Calculated properties

formula; space group; case; functional; remark; average volume per atom [Å^3/atom]
rhombohedral MgMnC2O6; No. 148; -; PBEsol; -; 9.7
hexagonal CaPdTe; No. 187; -; AM05+SOC; -; 23.8
tetragonal W2MoB2; No. 127; -; SevenNet-0 (machine-learned potential); -; 11.6
Sn7Ge4Si; P3m1; -; HSEsol+SOC; -; 28.7
Au2In2SnSb; R3m; -; r²SCAN+SOC; -; 24.6
tetragonal CsCaP; No. 129; at 4 GPa; PBEsol; -; 29.5
MnNi3Ga2; P-3m1; +1.5% biaxial strain in the (0001) plane; HSE06; doubtful; 12.7
tetragonal Li4OBrI; No. 107; -; LDA; -; 15.7
orthorhombic Mn2FeNi; No. 25; at 6 GPa; SG4; -; 10.0
monoclinic Nb2Ta; No. 12; -; LDA; -; 17.2
triclinic Ge4S5O3; No. 1; -; PBEsol; -; 20.4
monoclinic Cu2Ga2STe3; No. 5; +2% biaxial strain in the (001) plane; PET-MAD-S 1.6 (machine-learned potential); -; 25.5
tetragonal SrAgSCl; No. 129; -; r²SCAN; -; 23.1
tetragonal LaLuCu2O2Se2; No. 99; -2% biaxial strain in the (100) plane; PBEsol; -; 15.9
rhombohedral B12AsP; No. 160; -; r²SCAN; -; 9.0
orthorhombic LaZn2InGe; No. 44; -; PBEsol+D3(BJ); -; 19.7